Computed values

When tetragonal P4mm BaTiO$_3$ (001) grown on a SrO-terminated SrRuO$_3$(001) bottom electrode and capped with an Au(001) top electrode, in short circuit (17 cation planes ending in TiO$_2$, cubic perovskite SrRuO$_3$ and fcc Au electrodes coherently matched to the film, abrupt single-domain model, P pointing from the top interface toward the bottom, plane 1 next to the top interface) is calculated with r2SCAN+rVV10 (remark: not checked against measurements), the average atoms-in-molecules (AIM) charge per cation in cation layer 7 is 2.30 e, the average atoms-in-molecules (AIM) charge per cation in cation layer 8 is 1.56 e, the average atoms-in-molecules (AIM) charge per cation in cation layer 9 is 2.30 e, the average atoms-in-molecules (AIM) charge per cation in cation layer 10 is 1.56 e, the average atoms-in-molecules (AIM) charge per cation in cation layer 11 is 2.30 e and the average atoms-in-molecules (AIM) charge per cation in cation layer 12 is 1.56 e. When an orthorhombic (Pca2_1) HfO$_2$(001) ferroelectric capacitor with Ti-terminated TiN(111) electrodes at zero bias (8 cation planes thick, rock-salt TiN strained to fit the film, abrupt single-domain model, polarization counted from cubic fluorite, with 1/2 O added and 1/2 H added for each outermost cation at its top interface, polarized toward the top interface, planes counted from the interface that the polarization points away from) is calculated with r2SCAN+rVV10 (remark: not checked against measurements), the average atoms-in-molecules (AIM) charge per cation in cation layer 7 is 2.64 e and the average atoms-in-molecules (AIM) charge per cation in cation layer 8 is 2.41 e. When an orthorhombic (Pca2_1) Hf$_{0.5}$Zr$_{0.5}$O$_2$(001) ferroelectric capacitor with N-terminated TiN(111) electrodes at zero bias (N = 10 cation planes, ordered alloy, strained rock-salt TiN fitted to the film, atomically sharp single-domain model, polarization referenced to cubic fluorite, plane index rising from the interface P points away from) is calculated with r2SCAN+rVV10 (remark: not checked against measurements; an electrode reconstructed), the average atoms-in-molecules (AIM) charge per cation in cation layer 7 is 2.67 e, the average atoms-in-molecules (AIM) charge per cation in cation layer 8 is 2.67 e, the average atoms-in-molecules (AIM) charge per cation in cation layer 9 is 2.67 e and the average atoms-in-molecules (AIM) charge per cation in cation layer 10 is 2.60 e. When polar o-phase (Pca21) Hf$_{0.5}$Zr$_{0.5}$O$_2$(001) with RuAl(110) top and bottom contacts shorted together (8 cation planes thick, ordered alloy, CsCl-type RuAl strained to fit the film, abrupt single-domain model, polarization counted from cubic fluorite, with 1/2 O removed and 1/2 N added for each outermost cation at its top interface, polarized toward the top interface, planes counted from the interface that the polarization points away from) is calculated with r2SCAN+rVV10 (remark: not checked against measurements), the average atoms-in-molecules (AIM) charge per cation in cation layer 7 is 2.66 e and the average atoms-in-molecules (AIM) charge per cation in cation layer 8 is 2.33 e. When the Rh(111)/w-Al$_{0.86}$Sc$_{0.14}$N(0001)/Rh(111) capacitor in short circuit (8 cation layers thick, ordered alloy with zigzag minority-cation chains, fcc Rh strained to match the film, abrupt interfaces, single domain, layers numbered from the interface the polarization points away from) is calculated with r2SCAN+rVV10 (remark: not checked against measurements), the average atoms-in-molecules (AIM) charge per cation in cation layer 7 is 2.32 e and the average atoms-in-molecules (AIM) charge per cation in cation layer 8 is 2.23 e. When a shorted metal-ferroelectric-metal structure of Pca2_1 Hf$_{0.5}$Zr$_{0.5}$O$_2$(001) with Mo(110) as top and bottom electrodes (8 cation planes thick, ordered alloy, bcc Mo strained to fit the film, single domain, polarization counted from cubic fluorite, with Ge in place of all the outermost cations at its top interface, polarized toward the top interface, planes counted from the interface that the polarization points away from) is calculated with r2SCAN+rVV10 (remark: not checked against measurements; an interface reacted), the average atoms-in-molecules (AIM) charge per cation in cation layer 7 is 2.67 e and the average atoms-in-molecules (AIM) charge per cation in cation layer 8 is 1.45 e. We ran r2SCAN+rVV10 on an orthorhombic (Pca2_1) Hf$_{0.5}$Zr$_{0.5}$O$_2$(001) ferroelectric capacitor with Ta-terminated TaN(111) electrodes at zero bias (8 cation planes thick, ordered alloy, rock-salt TaN strained to fit the film, abrupt single-domain model, polarization counted from cubic fluorite, with 1/2 H added for each outermost cation at its top interface, polarized away from the top interface, planes counted from the interface that the polarization points away from) (remark: not checked against measurements) and found that its average atoms-in-molecules (AIM) charge per cation in cation layer 7 is 2.66 e and its average atoms-in-molecules (AIM) charge per cation in cation layer 8 is 2.15 e. When a shorted metal-ferroelectric-metal structure of Pca2_1 Hf$_{0.5}$Zr$_{0.5}$O$_2$(001) with Ag(111) as top and bottom electrodes (8 cation planes thick, ordered alloy, fcc Ag strained to fit the film, abrupt single-domain model, polarization counted from cubic fluorite, polarized from bottom to top, with one O moved from the film's outermost layer into the electrode at the bottom interface, one per 79 Å², neutral cell, planes counted from the interface that the polarization points away from) is calculated with r2SCAN+rVV10 (remark: not checked against measurements), the average atoms-in-molecules (AIM) charge per cation in cation layer 7 is 2.67 e and the average atoms-in-molecules (AIM) charge per cation in cation layer 8 is 2.49 e. When tetragonal P4mm PbTiO$_3$ (001) grown on a SrO-terminated SrRuO$_3$(001) bottom electrode and capped with an Ag(001) top electrode, in short circuit (17 cation planes thick, ending in TiO2, cubic perovskite SrRuO3 and fcc Ag strained to fit the film, abrupt single-domain model, polarized away from the top interface, reached by spontaneous reversal from the opposite polarity, planes counted from the interface that the polarization points away from) is calculated with r2SCAN+rVV10 (remark: not checked against measurements; the top electrode is strained by up to 5.0%), the average atoms-in-molecules (AIM) charge per cation in cation layer 7 is 2.31 e, the average atoms-in-molecules (AIM) charge per cation in cation layer 8 is 1.43 e, the average atoms-in-molecules (AIM) charge per cation in cation layer 9 is 2.31 e, the average atoms-in-molecules (AIM) charge per cation in cation layer 10 is 1.43 e, the average atoms-in-molecules (AIM) charge per cation in cation layer 11 is 2.31 e and the average atoms-in-molecules (AIM) charge per cation in cation layer 12 is 1.43 e. When the TaC/Zn$_{0.67}$Mg$_{0.33}$O/TaC stack in short circuit ((0001)-oriented wurtzite film, Ta-terminated (111) electrodes) (film 8 cation layers thick, zigzag-chain ordering of the rarer cation, NaCl-type TaC coherently strained to the film, monodomain, layers numbered from the interface at the tail of P) is calculated with r2SCAN+rVV10 (remark: not checked against measurements; an interface reacted), the average atoms-in-molecules (AIM) charge per cation in cation layer 7 is 1.40 e and the average atoms-in-molecules (AIM) charge per cation in cation layer 8 is 0.92 e. When the RuO$_2$/AlN/RuO$_2$ stack in short circuit ((0001)-oriented wurtzite film, O-terminated (101) electrodes) (8 cation planes thick, rutile RuO2 strained to fit the film, single domain, polarized from bottom to top, with one N vacancy in the outermost layer at the top interface, one per 50 Å², neutral cell, planes counted from the interface that the polarization points away from) is calculated with r2SCAN+rVV10 (remark: not checked against measurements; an electrode reconstructed), the average atoms-in-molecules (AIM) charge per cation in cation layer 7 is 2.27 e and the average atoms-in-molecules (AIM) charge per cation in cation layer 8 is 2.22 e.